Calculated properties

crystal; symmetry; method; result
Y2Rh2Pd; P4/mbm; r²SCAN; "Bader volume averaged over Y sites 14.7 Å^3; Bader volume averaged over Rh sites 22.5 Å^3; Bader volume averaged over Pd sites 23.8 Å^3"
Ir6NiW5; Immm; r²SCAN; "Bader volume averaged over W sites 12.9 Å^3; Bader volume averaged over Ni sites 10.6 Å^3; Bader volume averaged over Ir sites 16.5 Å^3"
AsAu2Na4Sb; Amm2; r²SCAN; "Bader volume averaged over Na sites 10.4 Å^3; Bader volume averaged over Au sites 32.9 Å^3; Bader volume averaged over Sb sites 46.3 Å^3; Bader volume averaged over As sites 38.9 Å^3"
Zn3Ga2Cr12Se24; I-4m2; r²SCAN; "Bader volume averaged over Zn sites 15.0 Å^3; Bader volume averaged over Ga sites 15.3 Å^3; Bader volume averaged over Cr sites 10.7 Å^3; Bader volume averaged over Se sites 28.0 Å^3"
Li2MnF5; C2/c; r²SCAN+U; "Bader volume averaged over Li sites 3.0 Å^3; Bader volume averaged over Mn sites 7.6 Å^3; Bader volume averaged over F sites 14.1 Å^3"
AlGa8Y2; P4/mmm; r²SCAN; "Bader volume averaged over Y sites 15.4 Å^3; Bader volume averaged over Ga sites 21.6 Å^3; Bader volume averaged over Al sites 8.4 Å^3"
Br6GaK3Tl2; C2/m; r²SCAN+rVV10; "Bader volume averaged over K sites 21.7 Å^3; Bader volume averaged over Tl sites 32.9 Å^3; Bader volume averaged over Ga sites 26.2 Å^3; Bader volume averaged over Br sites 43.1 Å^3"
Ga3Ir2La2; C2/m; r²SCAN; "Bader volume averaged over La sites 22.2 Å^3; Bader volume averaged over Ir sites 24.4 Å^3; Bader volume averaged over Ga sites 17.2 Å^3"
CoGa5Sr; P4/mmm; r²SCAN; "Bader volume averaged over Sr sites 16.5 Å^3; Bader volume averaged over Co sites 14.8 Å^3; Bader volume averaged over Ga sites 19.6 Å^3"
NpO6RbSb; Imma; r²SCAN+U; "Bader volume averaged over Rb sites 30.6 Å^3; Bader volume averaged over Np sites 14.0 Å^3; Bader volume averaged over Sb sites 8.9 Å^3; Bader volume averaged over O sites 16.1 Å^3"
Ba11S26Ta6; P1; r²SCAN+rVV10; "Bader volume averaged over Ba sites 26.8 Å^3; Bader volume averaged over Ta sites 11.8 Å^3; Bader volume averaged over S sites 29.0 Å^3"
B2CrO6Y; R-3; r²SCAN+U; "Bader volume averaged over Y sites 12.4 Å^3; Bader volume averaged over Cr sites 7.7 Å^3; Bader volume averaged over B sites 1.5 Å^3; Bader volume averaged over O sites 13.1 Å^3"